First-principles data

An ordered monolayer of the carboxylic acid C12H24O2 (R-COOH → RCOO* + ½ H2, R = undecyl) on bare Ni(111) surface (surface density 4.81 molecules per nm², 1 in each cell) was studied in r2SCAN+rVV10 on rev-vdW-DF2 geometries (remark: not checked against measurements; uncertain by about 0.2 μB), where its change in spin moment of the ferromagnetic slab upon adsorption equals 0.0 μB per molecule.